{"formula": "substitutional B on the Si sublattice with added H, close to the interface of SiO2 on Si(001) (model 2)", "case": "located in Si, interface 1 at a distance of 2.8 Å", "xc": "hybrid DFT (HSE06)", "remark": "one site in one model; includes a wider rearrangement of the stack; not checked against measurements", "binding energy (positive if bound) relative to interstitial H 7.0 Å into the Si (Fermi level at the VBM of Si) [eV]": 1.09, "binding energy (positive if bound) relative to interstitial H 7.0 Å into the Si (Fermi level at mid-gap of Si) [eV]": 1.09, "binding energy (positive if bound) relative to interstitial H 7.0 Å into the Si (Fermi level at the CBM of Si) [eV]": 0.51}